{"compound": "H6NiRb3", "space_group": "#225", "method": "PBEsol+DMFT", "largest persistent d-electron local moment in the paramagnet [μB]": 0.102, "maximum short-time (τ = 0) d-shell moment [μB]": 0.949, "mass enhancement factor": 1.085}
{"compound": "InPS2Se2", "space_group": "#1", "method": "DFT-PBEsol", "G_Hill [GPa]": 11.69, "Young's modulus E in the Hill approximation [GPa]": 29.41, "polycrystalline Poisson's ratio ν (Hill average)": 0.258, "isotropic aggregate V_P [km s⁻¹]": 3.003, "transverse wave speed c_T in a polycrystalline solid [km s⁻¹]": 1.715}
{"compound": "TiPt2S3Se3", "space_group": "P3m1", "method": "r²SCAN+D3(BJ)", "heat of formation [eV/atom]": -0.76}
{"compound": "Al7As2P5", "space_group": "#119", "method": "DFT-r2SCAN", "mean atomic volume [Å³/atom]": 21.1}
{"compound": "C12H6Se6", "space_group": "#15", "system": "at 4 GPa", "method": "HSE06+D3(BJ)", "remark": "doubtful: the cell isn't fully relaxed", "calculated minimum direct band gap [eV]": 1.449}
{"compound": "Co2F8NiSr", "space_group": "#10", "method": "DFT-PBEsol", "remark": "not the ground state", "wavenumber of the lowest-lying optical phonon at the Brillouin zone centre (negative if imaginary) [1/cm]": 34.14}
{"compound": "NbW3SSe7", "space_group": "P3m1", "system": "at 3 GPa", "method": "GFN1-xTB (tight binding)", "electronic density of states near the Fermi level (within about 0.4 eV) [states/eV per atom]": 0.338}
{"compound": "Br6Mg2Mn", "space_group": "#148", "method": "GW (G0W0@HSE06)", "calculated energy gap [eV]": 6.13}